First-principles data

monoclinic Sc₃GeTe₂(010) (space group C2/c, no. 15) (6.0 Å film) was studied in SOGGA (remark: doubtful: it includes the strain energy of another functional's geometry), where its surface energy equals 1.48 J m⁻².

tetragonal TaPt₈(110) (space group I4/mmm, no. 139) (17.7 Å film) was studied in EAM (force field), where its surface energy equals 1.97 J m⁻².

orthorhombic Hf₂Zn₃(001) (space group Cmcm, no. 63) (8.4 Å film) was studied in r2SCAN, where its surface energy equals 1.85 J m⁻².

Within LDA, rhombohedral Ba₂PtNi(112̄0) (space group R3m, no. 160) (4.3 Å film) (remark: doubtful: it includes the strain energy of another functional's geometry) is found to have a surface energy of 0.96 J m⁻².

hexagonal Pd₆SnSb₂(101̄0) (space group P6̄2m, no. 189) (6.4 Å film) was studied in PET-OMat-S (machine-learned potential), where its surface energy equals 0.92 J m⁻².

Within HSE06, tetragonal Ti₂Nb₂CN₃(110) (space group P4mm, no. 99) (8.7 Å film) (remark: doubtful: it includes the strain energy of another functional's geometry) is found to have a surface energy of 1.31 J m⁻².

The (110) surface of CaMgYZn (space group P4mm) (10.1 Å film) was studied in HSE06 (remark: doubtful: it includes the strain energy of another functional's geometry), where its surface energy equals 0.79 J m⁻².

Within r2SCAN, rhombohedral Cd₂Hg₂STe₃(112̄0) (space group R3m, no. 160) (11.2 Å film) is found to have a surface energy of 0.17 J m⁻².